Simulation summary

Formula  Symmetry  Case  Method  Remark  Result
Zr4CN3  Pmmm  -  LDA  -  DOS within ~0.4 eV of E_F 0.315 states/eV per atom
RuMo3Si4  #187  -  PBEsol  -  DOS within ~0.4 eV of E_F 0.383 states/eV per atom; energy of mixing ΔE_mix (reference states: RuSi and MoSi, both in space group P-6m2) -36.38 meV per atom
NbZrN2  #187  neutral Nb vacancy, 36-atom supercell  PBE  -  DOS within ~0.4 eV of E_F 0.376 states/eV per atom
Cu3Ca2SrO6  #10  -  r2SCAN  -  DOS within ~0.4 eV of E_F 0.177 states/eV per atom
AlNaGe  #129  Hf on the Na site, 12.5% Hf-doped  PBE  -  DOS within ~0.4 eV of E_F 0.320 states/eV per atom
AuAg4In3  P-6m2  -  r²SCAN+SOC  -  DOS within ~0.4 eV of E_F 0.300 states/eV per atom
Ta2WMo2C5  P3m1  -  rSCAN  -  DOS within ~0.4 eV of E_F 0.393 states/eV per atom
Si4GeC3  P-43m  neutral Ge interstitial, 32-atom cell  PBE  -  DOS within ~0.4 eV of E_F 0.100 states/eV per atom
WRbN2F  #123  C on the N site, 25% C-doped  PBEsol  -  DOS within ~0.4 eV of E_F 0.310 states/eV per atom
Co2Ta  #166  neutral Ta vacancy, 24-atom simulation cell, +1% equibiaxial strain parallel to (111)  r2SCAN  -  DOS within ~0.4 eV of E_F 1.056 states/eV per atom; spin polarization around the Fermi energy -14.53 %; total spin moment m_s of the cell 23.39 μB; largest local magnetic moment (spin contribution) 1.701 μB
SnGe  #166  -  revPBE  -  DOS within ~0.4 eV of E_F 0.061 states/eV per atom
ZrSn3AsTe7  R-3m  middle pair  r2SCAN  -  DOS within ~0.4 eV of E_F 0.504 states/eV per atom
LaB4C2  #123  neutral La vacancy, 28-atom supercell  PW91  -  DOS within ~0.4 eV of E_F 0.245 states/eV per atom
MoTiS2Se2  #187  -  r²SCAN+D3(BJ)  doubtful  DOS within ~0.4 eV of E_F 0.338 states/eV per atom
Al2Pt2CoTi  #38  W on the Ti site, site fraction 1/6  r2SCAN  -  DOS within ~0.4 eV of E_F 0.522 states/eV per atom; spin polarization around the Fermi energy 10.88 %; total spin moment m_s of the cell 7.778 μB; largest local magnetic moment (spin contribution) 1.327 μB
Ge3C  #115  neutral Ge vacancy (next to 2 C and 2 Ge), 32-atom supercell  GFN1-xTB (tight binding)  -  DOS within ~0.4 eV of E_F 0.279 states/eV per atom
NiMoP  #189  As on the P site (3-fold site), 16.7% As-doped  PBEsol  -  DOS within ~0.4 eV of E_F 0.667 states/eV per atom
Ga2PdPtLi4  #160  neutral Ga vacancy (8-fold site), 32-atom supercell  LDA  -  DOS within ~0.4 eV of E_F 0.354 states/eV per atom
SnGe3  P-4m2  neutral Ge interstitial, 32-atom cell  LDA  -  DOS within ~0.4 eV of E_F 0.250 states/eV per atom
B5AlSb6  #156  -  r2SCAN  -  DOS within ~0.4 eV of E_F 0.089 states/eV per atom
Y3Si2I  #164  -  PBEsol  -  DOS within ~0.4 eV of E_F 0.336 states/eV per atom
MoZrS4  #187  -  LDA  -  DOS within ~0.4 eV of E_F 0.200 states/eV per atom
Al8C3Si3  #2  -  PBEsol+D3  -  DOS within ~0.4 eV of E_F 0.262 states/eV per atom
TaHfSi2  #123  neutral Hf vacancy, 32-atom supercell  optB88-vdW  -  DOS within ~0.4 eV of E_F 0.509 states/eV per atom